Calculated properties

KGe3As3 in No. 62, at 600 K | r2SCAN+rVV10 | frequency below which phonons contribute 50% of κL: 44 cm⁻¹ | frequency below which phonons contribute 90% of κL: 112 cm⁻¹